First-principles data

We ran DFT (LDA) on GeSe2O6 [P21/c] (remark: doubtful: it includes the strain energy of another functional's geometry) and found that its ΔE_f is -1.3 eV atom⁻¹. When Cd4S3Te [#156] is calculated with DFT (LDA) (remark: doubtful: it includes the strain energy of another functional's geometry), the ΔE_f is -0.5 eV atom⁻¹. When InGaAl2Sb2As2 [#8] is calculated with mBEEF, the ΔE_f is -0.3 eV atom⁻¹. We ran DFT-HSE06 on SrScCuTe3 [#11] (remark: doubtful: it includes the strain energy of another functional's geometry) and found that its ΔE_f is -1.3 eV atom⁻¹. We ran PET-OMAD-S (machine-learned potential) on MgTlAs [P4/nmm] and found that its ΔE_f is -0.3 eV atom⁻¹. We ran BEEF-vdW on BaPdAlSi2 [I-4m2] and found that its ΔE_f is -0.5 eV atom⁻¹. We ran SevenNet-0 (machine-learned potential) on CrRh2 [#63] (remark: doubtful: it relaxed to a cell whose proportions differ from the given one's by over 8%) and found that its ΔE_f is -0.1 eV atom⁻¹. When V2Ir3Ga [P4/mmm] is calculated with DFT (LDA) (remark: doubtful: it includes the strain energy of another functional's geometry), the ΔE_f is -0.5 eV atom⁻¹. When CdHgZn4Te6 [P3m1] is calculated with DFT-r2SCAN, the ΔE_f is -0.5 eV atom⁻¹. We ran DFT (LDA) on SrNiAuCd [#160] (remark: doubtful: it includes the strain energy of another functional's geometry) and found that its ΔE_f is -0.3 eV atom⁻¹. We ran r2SCAN+rVV10 on Cd2AgAlTe4 [#121] and found that its ΔE_f is -0.5 eV atom⁻¹. We ran DFT-r2SCAN on SrMgAg2 [#166] and found that its ΔE_f is -0.2 eV atom⁻¹.